* Au₉Ag₂Ca [R3̄m, no. 166]: r2SCAN meta-GGA mean Bader charge on calcium atoms 1.54 e, mean Bader charge on silver atoms 0.27 e, mean Bader charge on gold atoms -0.23 e
* AgMnZr₂ [P4/mmm, no. 123]: r2SCAN meta-GGA mean Bader charge on zirconium atoms 0.93 e, mean Bader charge on manganese atoms -0.79 e, mean Bader charge on silver atoms -1.07 e
* GaCuRhTi [F4̄3m, no. 216]: r2SCAN meta-GGA mean Bader charge on titanium atoms 1.45 e, mean Bader charge on rhodium atoms -1.28 e, mean Bader charge on copper atoms -0.32 e, mean Bader charge on gallium atoms 0.15 e
* Co₃SbP₄O₁₆ [Pm, no. 6]: r2SCAN+U mean Bader charge on cobalt atoms 1.62 e, mean Bader charge on antimony atoms 3.14 e, mean Bader charge on phosphorus atoms 3.86 e, mean Bader charge on oxygen atoms -1.46 e
* In₅ZnCo₂ [P4₂/m, no. 84]: r2SCAN meta-GGA mean Bader charge on cobalt atoms -0.50 e, mean Bader charge on zinc atoms 0.02 e, mean Bader charge on indium atoms 0.20 e
* Tc₂MgO₈ [P3̄m1, no. 164]: r2SCAN+rVV10 mean Bader charge on magnesium atoms 1.79 e, mean Bader charge on technetium atoms 2.66 e, mean Bader charge on oxygen atoms -0.89 e
* HfMnBa₂O₆ [Fm3̄m, no. 225]: r2SCAN+U mean Bader charge on barium atoms 1.57 e, mean Bader charge on manganese atoms 2.03 e, mean Bader charge on hafnium atoms 2.64 e, mean Bader charge on oxygen atoms -1.30 e
* MnZnPr₂O₆ [C2/m, no. 12]: r2SCAN+U mean Bader charge on praseodymium atoms 2.22 e, mean Bader charge on zinc atoms 1.39 e, mean Bader charge on manganese atoms 1.98 e, mean Bader charge on oxygen atoms -1.30 e
* RhNi₉V₂ [P4/mmm, no. 123]: r2SCAN meta-GGA mean Bader charge on vanadium atoms 1.16 e, mean Bader charge on nickel atoms -0.22 e, mean Bader charge on rhodium atoms -0.37 e
* BaSrCu₃CmO₇ [Pmm2, no. 25]: r2SCAN+U mean Bader charge on barium atoms 1.56 e, mean Bader charge on strontium atoms 1.63 e, mean Bader charge on copper atoms 1.10 e, mean net Bader charge per curium atom 2.18 e, mean Bader charge on oxygen atoms -1.24 e
* Ho₂O₂Se [P3̄m1, no. 164]: r2SCAN meta-GGA mean Bader charge on holmium atoms 2.09 e, mean Bader charge on oxygen atoms -1.42 e, mean Bader charge on selenium atoms -1.34 e
* SrRbPS₄ [P2₁/m, no. 11]: r2SCAN+rVV10 mean Bader charge on rubidium atoms 0.84 e, mean Bader charge on strontium atoms 1.56 e, mean Bader charge on phosphorus atoms 1.61 e, mean Bader charge on sulfur atoms -1.00 e
* MnB2 [Immm]: r2SCAN meta-GGA mean Bader charge on manganese atoms 0.60 e, mean Bader charge on boron atoms -0.30 e
* Au₂Cu₄Y₃ [C2/m, no. 12]: r2SCAN meta-GGA mean Bader charge on yttrium atoms 1.75 e, mean Bader charge on copper atoms -0.60 e, mean Bader charge on gold atoms -1.41 e
* V₇S₈ [C2, no. 5]: r2SCAN meta-GGA mean Bader charge on vanadium atoms 1.37 e, mean Bader charge on sulfur atoms -1.20 e
* BiY₄Sb₂Se [P2/m, no. 10]: r2SCAN+rVV10 mean Bader charge on yttrium atoms 1.73 e, mean Bader charge on bismuth atoms -1.73 e, mean Bader charge on antimony atoms -1.82 e, mean Bader charge on selenium atoms -1.54 e